First-principles data

monoclinic CoNiGeSi (P2$_1$), (100) biaxial strain, ε = -0.5% by PW91 => calculated VBM–CBM gap 0.00 eV